First-principles data

At the HSE06 ΔSCF on r²SCAN geometries level, amorphous In-Ga-Zn oxide (In:Ga:Zn = 4:1:1) (defect-free) (remark: such values missed their lab check; a learned potential made the glass) shows a change in the mean binding-energy difference O 1s less Ga 2p (relative to crystalline β-Ga2O3, mean over 7 quenched samples) of -0.43 eV, a change in the mean binding-energy difference O 1s less Ga 2p (relative to crystalline β-Ga2O3, lowest of 7 quenched samples) of -0.56 eV, a change in the mean binding-energy difference O 1s less Ga 2p (relative to crystalline β-Ga2O3, highest of 7 quenched samples) of -0.31 eV, a scatter (1σ) of the change in the mean binding-energy difference O 1s less Ga 2p (over 7 quenched samples) of 0.09 eV, a change in the mean binding-energy difference O 1s less In 3d (relative to crystalline In2O3, mean over 7 quenched samples) of -0.02 eV and a change in the mean binding-energy difference O 1s less In 3d (relative to crystalline In2O3, lowest of 7 quenched samples) of -0.09 eV.
At the r²SCAN ΔSCF level, the amorphous phase of In-Ga-Zn-O with 3:1:1 cation stoichiometry (defectless) (remark: such values missed their lab check; a learned potential made the glass) shows a change in the mean binding-energy difference O 1s less Ga 2p (relative to crystalline β-Ga2O3, mean over 8 quenched samples) of -0.41 eV, a change in the mean binding-energy difference O 1s less Ga 2p (relative to crystalline β-Ga2O3, lowest of 8 quenched samples) of -0.46 eV, a change in the mean binding-energy difference O 1s less Ga 2p (relative to crystalline β-Ga2O3, highest of 8 quenched samples) of -0.34 eV, a scatter (1σ) of the change in the mean binding-energy difference O 1s less Ga 2p (over 8 quenched samples) of 0.04 eV, a change in the mean binding-energy difference O 1s less In 3d (relative to crystalline In2O3, mean over 8 quenched samples) of 0.00 eV and a change in the mean binding-energy difference O 1s less In 3d (relative to crystalline In2O3, lowest of 8 quenched samples) of -0.08 eV.